Computed values

Formula & Symmetry & Case & Method & Remark & Result \\
\hline
tetragonal (P42/nmc) phase of ZrO$_2$ doped with Ba on 6.25% of cation sites, with 3.12% of the O sites vacant for charge compensation & - & polar-phase (111) in-plane lattice, ε$_∥$ = -2%, this phase in its lowest-energy epitaxial orientation, single quasirandom Zr$_{30}$Ba$_2$O$_{62}$ supercell & r2SCAN+rVV10 & the tetragonal cell is distorted, and is tetragonal only on average & mass density ρ 6.097 g/cm³; ω$_{eff}$ of the polar phonons 246 cm⁻¹ \\
monoclinic (P21/c) ZrO2 with Sm on 12.5% of the cation sites and compensating vacancies on 3.12% of the O sites & - & stress-free, one quasi-random Zr28Sm4O62 cell & r2SCAN+rVV10 & - & mass density ρ 5.979 g/cm³; ω$_{eff}$ of the polar phonons 332 cm⁻¹ \\
wurtzite ZnO with Mg on 16.7% of the cation sites & - & (0001) film at -3% biaxial strain, one quasi-random Zn40Mg8O48 cell & r2SCAN+rVV10 & - & mass density ρ 5.451 g/cm³; effective polar phonon frequency (⊥ c) 437 cm⁻¹; effective polar optical phonon frequency parallel to the c axis 441 cm⁻¹ \\
ZrO$_2$ in the tetragonal P42/nmc phase with 3.12% aluminum and 3.12% tantalum substitution on the cation sublattice & - & no applied stress, one SQS realization with cell contents Zr$_{30}$AlTaO$_{64}$ & r2SCAN+rVV10 & - & mass density ρ 6.155 g/cm³; ω$_{eff}$ of the polar phonons 197 cm⁻¹ \\
monoclinic (P21/c) HfO2 with Sc on 6.25% of the cation sites and compensating vacancies on 1.56% of the O sites & - & clamped to the polar phase's (111) plane at +1% biaxial strain, in its own lowest orientation, one quasi-random Hf30Sc2O63 cell & r2SCAN+rVV10 & - & mass density ρ 10.231 g/cm³; ω$_{eff}$ of the polar phonons 344 cm⁻¹ \\
VSi$_2$ & No. 180 & randomly located oxygen interstitial defects (O_i), c = 3.2/100 per lattice site & DFT (PBEsol) & the interstitials may not be on their most stable site & ρ$_{calc}$ 4.70 g/cm³; relative volume difference from the pristine crystal with the same number of sites (uncertain by 0.5 percentage points or more) 2.4 % \\
gadolinium- and fluorine-doped tetragonal ZrO$_2$ (space group P42/nmc) with Gd on 6.25% of the cation sites and F on 3.12% of the anion sites & - & no applied stress, one SQS realization with cell contents Zr$_{30}$Gd$_2$O$_{62}$F$_2$ & r2SCAN+rVV10 & - & mass density ρ 6.215 g/cm³; ω$_{eff}$ of the polar phonons 213 cm⁻¹ \\
monoclinic Hf$_{0.5}$Zr$_{0.5}$O$_2$, space group P21/c, doped with zinc (9.38% of cation sites) and containing 4.69% compensating oxygen vacancies & - & no applied stress, one SQS realization with cell contents Zr$_{15}$Hf$_{14}$Zn$_3$O$_{61}$ & r2SCAN+rVV10 & - & mass density ρ 7.559 g/cm³; ω$_{eff}$ of the polar phonons 337 cm⁻¹ \\
polar orthorhombic (Pca21) Hf0.5Zr0.5O2 with Y on 3.12% of the cation sites, Gd on 3.12% of the cation sites and compensating vacancies on 1.56% of the O sites & - & stress-free, one quasi-random Hf15Zr15YGdO63 cell & r2SCAN+rVV10 & - & mass density ρ 8.116 g/cm³; ω$_{eff}$ of the polar phonons 303 cm⁻¹ \\
tetragonal (P42/nmc) HfO2 with Ti on 9.38% of the cation sites & - & stress-free, one quasi-random Hf29Ti3O64 cell & r2SCAN+rVV10 & the tetragonal cell is distorted, and is tetragonal only on average & mass density ρ 9.976 g/cm³ \\
wurtzite AlN carrying Zn on the cation sublattice at 2.08% site occupancy and O on the anion sublattice at 2.08% site occupancy & - & no applied stress, one SQS realization with cell contents Al$_{47}$ZnN$_{47}$O & r2SCAN+rVV10 & - & mass density ρ 3.341 g/cm³; effective polar phonon frequency (⊥ c) 671 cm⁻¹; effective polar optical phonon frequency parallel to the c axis 617 cm⁻¹ \\
La,Ce-codoped t-ZrO$_2$ (P42/nmc) with 6.25% La and 3.12% Ce on the cation sublattice and 1.56% of O sites vacant for charge compensation & - & no applied stress, one SQS realization with cell contents Zr$_{29}$La$_2$CeO$_{63}$ & r2SCAN+rVV10 & - & mass density ρ 6.141 g/cm³; ω$_{eff}$ of the polar phonons 220 cm⁻¹ \\